We ran r²SCAN on Sc<sub>4</sub>Ni<sub>2</sub>RhIn (No. 166) and found that its average Sc Bader charge is 1.50 e, its average Ni Bader charge is -1.31 e, its average Rh Bader charge is -2.10 e and its average In Bader charge is -1.28 e.